Calculated properties

Q: What does DFT-r2SCAN give for N at a vacancy trap on the Nb sublattice of NbC (niobium carbide) (Fm$\bar{3}$m, no. 225) (N with 5 Nb in its coordination shell, host C pushed out of the lattice sites)?
A: The partial charge on nitrogen from Bader analysis is -1.60 e and the QTAIM atomic basin volume of N is 11.8 Å^3.

Task: estimate the DFT-HSE06 result for F$_{\mathrm{S}}$ in molybdenite (MoS$_2$) (P6$_3$/mmc, no. 194) (M$_{tot}$ = 0 μ_B at q = +1, M$_{tot}$ = 1 μ_B at q = 0).
Answer: trap level E$_t$ − E$_v$ (1+/0) 0.52 eV and donor ionization energy (1+/0) 0.82 eV

Q: What does G0W0@ωB97X-D3(BJ)//ωB97X-D3(BJ) give for gaseous SO2F (name: fluorodioxosulfur) (remark: not checked against measurements)?
A: The binding energy of occupied level 7 counted down from the HOMO, degenerate levels counted once is 16.6 eV, the binding energy of occupied level 8 counted down from the HOMO, degenerate levels counted once is 17.0 eV, the binding energy of occupied level 9 counted down from the HOMO, degenerate levels counted once is 18.4 eV, the binding energy of occupied level 10 counted down from the HOMO, degenerate levels counted once is 18.5 eV, the binding energy of occupied level 11 counted down from the HOMO, degenerate levels counted once is 18.9 eV and the binding energy of occupied level 12 counted down from the HOMO, degenerate levels counted once is 19.6 eV.

Task: estimate the ωB97X-D3(BJ) result for the gas-phase ligand exchange TiH2I2 + BH3 → TiH3I + BH2I.
Answer: r_Ti–H (new bond in product 1) 1.68 Å, Mayer bond order (MBO) of the newly formed Ti–H bond in the first product 0.97, Hirshfeld partial charge on the Ti atom of the first product 0.46 e, B-I distance (new bond, second product) 2.10 Å, Mayer's bond order for the new boron-iodine bond in the second-listed product 1.36 and charge on the boron centre in the second product by Hirshfeld partitioning 0.12 e

Task: estimate the ωB97X-D3(BJ) result for gaseous LaH(NEtMe)2⁺ (doublet, cation of: bis(ethylmethylamido)hydridolanthanum).
Answer: ZPE correction 6.094 eV

Task: estimate the HSE06 on r2SCAN geometries result for an O atom (bonded to 3 Ga at 1.87 to 1.99 Å) in amorphous In-Ga oxide (In:Ga = 1:5) (defect-free, quenched sample 5) (remark: such values missed their lab check; a learned potential made the glass).
Answer: ¹⁷O quadrupole coupling constant (C_Q) 5.12 MHz

Q: What does DFT-HSE06 give for Li$_{\mathrm{Zr}}$ in monoclinic ZrO$_2$ (charge -2, spin 1/2, about C1 symmetry, nucleus: Zr with 7 O at 2.03 to 2.25 Å, 2.17 Å from the atom with the most spin) (remark: this charge is never the stable one; the isotropic part is numerically unsure by about 3 MHz; the isotropic part lacks core polarization)?
A: The ⁹¹Zr principal hyperfine coupling constant of smallest magnitude is 11.9 MHz, the ⁹¹Zr principal hyperfine coupling constant of intermediate magnitude is 12.1 MHz and the A(⁹¹Zr) principal value (largest in magnitude) is 14.2 MHz.

Task: estimate the PBEsol on r2SCAN+rVV10 geometries result for anatase TiO2 with 3 Sb for Ti and 1 Li for Ti in 16 formula units (lowest arrangement found, stress-free, space group C2, the ideal anatase cell's axes a ≤ b) (remark: not checked against measurements).
Answer: site-averaged aa component of the Ti Born effective charge tensor 5.81 e, mean Ti BEC along b 5.81 e, Born effective charge along c averaged over all Ti ions 5.35 e, site-averaged aa component of the Sb Born effective charge tensor 5.98 e, mean Sb BEC along b 5.98 e and Born effective charge along c averaged over all Sb ions 4.99 e

Task: estimate the r2SCAN+rVV10 result for initially bare Rh(100), after adsorbing 3.5 S per nm² (1.15 nm² cell) (remark: from a provisional projection; its electronic state is in doubt).
Answer: initial-state average ICOHP of the back bonds to Rh left unbroken, for surface Rh that gains 1 added S neighbours -1.33 eV and final-state average ICOHP of the unbroken back bonds to Rh of surface Rh atoms having 1 added S neighbours -1.22 eV

Task: estimate the DFT-r2SCAN result for interstitially incorporated Pt in amorphous HfO$_2$ (total cell charge +4, mean over cells of the lowest-energy site) (remark: this method missed its lab check; a learned potential made the glass).
Answer: shortest Pt–X distance (X = any atom) 1.98 Å

Task: estimate the HISS result for a Ga vacancy near the interface of pseudomorphic In0.5Ga0.5As on InP(001) (8.1 Å into the In0.5Ga0.5As from interface 1, at a site bonded to 4 As, Fermi level at the VBM of In0.5Ga0.5As, against α-Ga) (remark: one site in one model; the defect moves or rebonds away from this site; a hybrid's energy for a metal is a doubtful reference; not checked against measurements).
Answer: formation energy, charge state +3 3.02 eV, formation energy, charge state +2 3.39 eV and formation energy, charge state 0 4.13 eV

Q: What does r2SCAN+rVV10//rev-vdW-DF2 give for Ir(hfac)(CO)2 adsorbed on Ir(211) precovered with 2.2 B per nm² (1.82 nm² cell, hfac: hexafluoroacetylacetonate) (remark: the same calculation in rev-vdW-DF2 missed its lab check on clean surfaces)?
A: The adsorption energy E$_{ads}$ (negative = bound) is -3.90 eV.

Q: What does r2SCAN+rVV10 give for a surface O atom (bonded to 3 Cu, and to Ga of the adsorbate; 0.3 Å below the adsorbate-free surface's top heavy atom) beside reacted GaMe3 (split into C2H6Ga (on O) and CH3O (with O from the slab, with no bond to the surface)) on clean Cu$_2$O(111) (adsorbed at an areal density of 0.81/nm²) (remark: another termination may be more stable; the surface is metastable, as it has a lower form; includes a rearrangement of the slab; other products may be lower)?
A: The shortest O–Cu bond is 1.84 Å, the distance from O to its farthest bonded Cu neighbor is 1.93 Å and the r(O_surf–Ga_ads) is 1.97 Å.

Task: estimate the HSE06 ΔSCF on r2SCAN+rVV10 geometries result for a Si atom (bonded to 3 Cl and Si) of intact adsorbed Si2Cl6 on a-HfO$_2$ with OH coverage of 6.7 nm⁻² (adsorbed at an areal density of 0.84/nm²) (remark: its lab check passed, but had no case like this; one small patch, and a learned potential made the glass; at best metastable, as a reacted form is lower).
Answer: Si 2p3/2 binding energy (referenced to the vacuum level of the adsorbate-free surface, calibrated to one measured line) 106.61 eV

Q: What does PBE0-D3(BJ) on r2SCAN+rVV10 geometries give for one He atom in amorphous-phase MgAl$_2$O$_4$ (at one cell's bottleneck, in a ring of 3 Al, 1 Mg and 4 O atoms, centred 1.79 Å from the nearest atom of the undisturbed glass, closest contact He to Al 1.87 Å) (remark: not checked against measurements; a learned potential made the glass)?
A: The permeation activation energy E$_P$ (maximum along the most favorable pathway through the glass, measured from the free gas) is 1.68 eV and the diffusion energy barrier ΔE$_{diff}$ (top of the easiest pathway through the glass, with the lowest-energy site as zero) is 1.65 eV.

Task: estimate the PBEsol on r2SCAN+rVV10 geometries result for (In, F) co-substituted perovskite BaTiO$_3$ (1 In on Ti sites and 1 F on O sites per 8 formula units) (lowest-energy config. found, stress = 0, SG P1, pseudocubic a ≤ b ≤ c) (remark: not checked against measurements).
Answer: site-averaged aa component of the F Born effective charge tensor -1.20 e, mean F BEC along b -1.32 e and Born effective charge along c averaged over all F ions -2.53 e

Task: estimate the r2SCAN+rVV10 result for the band of the bend of CH bonded to two C and Cu (mixed with the bend of CH bonded to two C; the 2nd highest in wavenumber of 8 such; one mode per cell) at the reacting site after the step RuCp2 → Ru(C5H5)* + C5H5* on bare Cu(111) (0.9 nm² cell) (remark: not checked against measurements; the product may have lower forms).
Answer: IR band intensity per simulation cell (electric field along the surface normal) 0.0 km/mol

Q: What does HISS give for a Si vacancy near the nitrided SiO$_2$/4H-SiC interfaces on both polar faces (6.4 Å into the 4H-SiC from interface 2, the C face, (000-1), of 4H-SiC against nitrided SiO2, at a site bonded to 4 C) (remark: one site in one model; the same calculation in HSE06 missed its lab check)?
A: The effective Hubbard correlation energy U of the defect at charge -2 is 0.35 eV and the effective Hubbard correlation energy U of the defect at charge -3 is 0.50 eV.

Q: What does harmonic transition-state theory on r2SCAN+rVV10//rev-vdW-DF2 give for the reaction Al(CH3CH(CH2)CH3)3I* + Cu* → Al(CH3CH(CH2)CH3)2I* + Cu(CH3CH(CH2)CH3)* on Al/Cu-terminated θ-CuAl2(101) (remark: the same calculation in rev-vdW-DF2 missed its lab check on barriers)?
A: The log10 of the forward rate constant in s⁻¹ at 200 °C, per site at unit coverages is 3.8, the log10 of the forward rate constant in s⁻¹ at 300 °C, per site at unit coverages is 5.3 and the log10 of the forward rate constant in s⁻¹ at 400 °C, per site at unit coverages is 6.4.

Q: What does DFT-HSE06 give for Pd$_{\mathrm{i}}$ in tetragonal GeO$_2$ (remark: a lower state may be missing; less sure for a partly filled d or f shell; the host's gap may be too narrow; this method missed its lab check)?
A: The trap level E$_t$ − E$_v$ (1+/0) is 3.07 eV and the donor ionization energy (1+/0) is 0.71 eV.

Task: estimate the DFT-HSE06 result for the S$_{\mathrm{O}}$–Ag$_{\mathrm{Zn}}$ pair in zincite (ZnO) (charge 0, spin 1/2, about C3v symmetry, nucleus: Zn with 4 O at 1.97 to 2.02 Å, 4.69 Å from the atom with the most spin) (remark: the isotropic part lacks core polarization).
Answer: ⁶⁷Zn isotropic hyperfine interaction A$_{iso}$ 2.65 MHz and ⁶⁷Zn anisotropic hyperfine constant b (A∥ = a + 2b) 0.49 MHz

Q: What does DFT-r2SCAN give for an O atom (bonded to 2 In and 1 Zn; 3.47 Å from the defect) at interstitial H (charge -1; as a hydroxyl; nearest metals Ga at 2.3 Å, In at 2.3 Å, In at 2.6 Å, In at 2.9 Å and Ga at 2.9 Å) in amorphous In-Ga-Zn oxide (In:Ga:Zn = 3:2:1) (remark: such values missed their lab check; a learned potential made the glass; it may ionize in a larger cell; metals trap two of the electrons, and in HSE06 such forms are almost never as stable as charge +1)?
A: The ¹⁷O quadrupole coupling constant (C_Q) is 4.13 MHz and the EFG asymmetry parameter η is 0.32.

Task: estimate the DFT (LDA) result for a bilayer of BiTeI (Te-Bi-I from the bottom) sliding from AbC AcB to AbC BaC stacking (sites lettered from the bottom, anions in capitals) (remark: not checked against measurements).
Answer: lattice constant (fixed at the monolayer value) 4.281 Å, change in the electrostatic potential discontinuity, top-side minus bottom-side vacuum -61.1 mV, magnitude of ΔP_2D/2 on switching (out-of-plane dipole per unit area) 0.271 pC/m, E$_b$ for sliding out of AbC BaC stacking 27.08 meV per unit cell, area-normalized sliding barrier from AbC BaC stacking 1.706 meV/Å^2 and E$_b$ for sliding out of AbC AcB stacking 22.05 meV per unit cell

Q: What does DFT-r2SCAN give for a Ga atom (with a share of the trapped electrons; neighbours O at 1.87, 1.90 and 1.93 Å; nearest metal Zn at 2.43 Å; 4.28 Å from the defect) at an O vacancy holding one H (charge -1; as H on metal; the missing O was bonded to 1 Ga and 3 Zn; nearest metals Zn at 1.7 Å, Zn at 1.9 Å, Ga at 2.2 Å, Zn at 2.6 Å and Ga at 3.2 Å) in amorphous Ga-Zn mixed oxide with a molar Ga-to-Zn ratio of 1:1 (remark: a learned potential made the glass; metals trap two of the electrons)?
A: The change in atomic-sphere s occupancy Δn$_s$ (same atom, with the defect minus without) is 0.12.

Task: estimate the rev-vdW-DF2 result for the band of the bend of NH bonded to two Si (the 3rd highest in wavenumber of 4 such; one mode per cell) at the reacting site after the step N-H* + SiCl4 → N-SiCl3* + HCl on β-Si$_3$N$_4$(0001) with 6.0 NH$_2$/nm² and 6.0 NH/nm² (1.5 nm² supercell) (remark: not checked against measurements; the product may have lower forms).
Answer: IR band intensity per simulation cell (electric field along the surface normal) 8.0 km/mol

Q: What does B3LYP-D4/C-PCM give for the aqueous cleavage of the Ge-Si bond of Ge(SiH3)(OH)2-SiH3 (a cluster model of SiGe) by HF (4 further explicit waters, etchant at 1 mol/L, direct path with no adduct) (remark: this method missed its lab check; ωB97M-V's barriers for Ge and SiGe are far above those from measured etch rates)?
A: The ΔG(lower → upper point) at T = 25 °C using the barrier-determining pair from ωB97M-V is 152.4 kJ mol⁻¹.

Q: What does HSE06 ΔSCF on r2SCAN geometries give for an O atom (neighbours Ga at 1.82 Å (which has 5 O), Ga at 1.89 Å (5 O), Ga at 2.04 Å (5 O)) in amorphous In-Ga mixed oxide with a molar In-to-Ga ratio of 1:2 (defect-free, melt-quenched sample 3) (remark: not checked against measurements; a learned potential made the glass)?
A: The O 1s binding energy relative to the average for oxygen in the defect-free film is -0.19 eV.

Task: estimate the r2SCAN+rVV10 result for the reaction Si-O + NH3 → Si-NH2 + H-O of one molecule with one Si-O bond in amorphous-phase La$_2$Si$_2$O$_7$ (reaction at Si in 4-fold O coordination, cleaving a representative 1.71 Å bond to O that is linked to 2 Si and 1 La at 88° and 127° to the cleaved bond) (remark: barely checked against measurements; a learned potential made the glass; other bonds change too; probably about 0.2 eV too low, to judge by coupled cluster on molecules; the search is unsure in glasses with a metal; the highest of 2 saddles; includes the molecule's move from another atom, where it may react more easily; a higher saddle may lie on the way).
Answer: E$_{TS}$ − E(lowest state of the molecule beside the bond) 1.50 eV

Task: estimate the PW6B95-D3(BJ)//ωB97X-D3(BJ) result for the gas-phase ligand-exchange reaction Mo(CH$_2$CHCH$_2$)$_4$ + BH$_3$ → MoH(CH$_2$CHCH$_2$)$_3$ + BH$_2$CH$_2$CHCH$_2$ (remark: not checked against measurements).
Answer: singlet TS enthalpy at 298 K with respect to the isolated reactants (step 1 of 2) 42.8 kJ mol⁻¹

Task: estimate the r2SCAN-D4/SMD//B3LYP-D4 result for HF$_2$⁻ attack on a SiH$_2$(GeH$_3$)-GeH$_3$ cluster representing SiGe with Si–Ge bond rupture in aqueous medium (2 extra explicit H2O, [etchant] = 1 M, associative pathway) (remark: this method missed its lab check; no saddle was found, so a constrained structure stands in for it).
Answer: free energy of the second transition state (Si–Ge bond breaking) relative to the isolated reactants at 25 °C 81.6 kJ mol⁻¹

Q: What does LAK ΔSCF on r2SCAN geometries give for an O atom (bonded to 1 Hf at 2.10 Å and 3 Mo at 2.11 to 2.29 Å; 2.2 Å from the defect's centre; 1.5 Å into the monoclinic HfO2(010) from the electrode's outer plane) at an O vacancy (1.7 Å into the monoclinic HfO2(010) from the electrode's outer plane) in a stack of Mo(110)/m-HfO$_2$(010)/Mo(110) stack with 5.6 extra O atoms per nm² (remark: atoms' shifts narrowly missed their lab check; one small model of the interface; the shift's zero is unsure by a few tenths of an eV)?
A: The O 1s CLS vs. the average BE 3–5.5 Å from the metal in defect-free m-HfO$_2$(010) is -0.40 eV.

Task: estimate the LAK on r2SCAN geometries result for a Ga atom (bonded to 5 O; 3.70 Å from the defect) at interstitial H (charge -1; as a hydroxyl; nearest metals Zn at 2.2 Å, Ga at 2.2 Å, In at 2.7 Å, Zn at 2.8 Å and Ga at 3.1 Å) in amorphous In-Ga-Zn-O (In:Ga:Zn = 1:2:1) (remark: such values missed their lab check; a learned potential made the glass; metals trap two of the electrons, and in HSE06 such forms are almost never as stable as charge +1).
Answer: ⁷¹Ga quadrupole coupling constant (C_Q) 19.4 MHz